r2SCAN run on AlAu (Pnma), (010) slab, 5.3 Å thick finished: E_vac − EF = 4.21 eV
r²SCAN+rVV10 run on Al4Ni5Zr (P4/mmm), (110) slab, 8.2 Å thick finished: theoretical VBM–CBM gap = 0.00 eV